First-principles data

| crystal | system | method | remark | result |
|---|---|---|---|---|
| the reaction CH3OH* → CH3* + OH* on Ru(0001) precovered with 2.9 tmm per nm² | 1.02 nm² cell, tmm: trimethylenemethane | rev-vdW-DF2 | not checked against measurements | energy change of the surface reaction, each species adsorbed on its own -0.55 eV |
| clean AlN(10-10) | Cl atom (bonded to 2 Al of the surface) of reacted Si2Cl6 (split into Cl4Si2 (on Al and N) and 2 × Cl (on Al)), surface coverage 1.08 nm⁻² | HSE06 ΔSCF on r2SCAN+rVV10 geometries | not checked against measurements; other products may be lower | ΔBE(Cl 2p3/2) vs. Cl bonded to Si in Si2Cl6(g) -2.07 eV |